Computed values

We ran r²SCAN on Bi$_{2}$(IO$_{3}$)$_{3}$(IO$_{4}$) [P2$_{1}$2$_{1}$2$_{1}$, orthorhombic] and found that its d$_{h}$ is 0.0 pC/N, its max. piezoelectric shear coefficient d$_{shear}$ is 12.8 pC/N and its k²_max (thickness-shear mode) is 0.9 %.
We ran r²SCAN on scandium oxyhydroxide [Pmn2$_{1}$, orthorhombic] and found that its d$_{h}$ is 5.0 pC/N, its lowest principal piezoelectric d coefficient (E ∥ polar axis) is -0.9 pC/N, its max. piezoelectric shear coefficient d$_{shear}$ is 5.0 pC/N and its k²_max (thickness-shear mode) is 2.6 %.
When hexagonal bismuth phosphate [P3$_{1}$21, trigonal] is calculated with r²SCAN, the d$_{h}$ is 0.0 pC/N, the max. piezoelectric shear coefficient d$_{shear}$ is 41.4 pC/N and the k²_max (thickness-shear mode) is 23.6 %.
We ran r²SCAN on Ac$_{2}$Ge$_{3}$O$_{9}$ [I23, cubic] and found that its d$_{h}$ is 0.0 pC/N, its max. piezoelectric shear coefficient d$_{shear}$ is 10.9 pC/N and its k²_max (thickness-shear mode) is 6.2 %.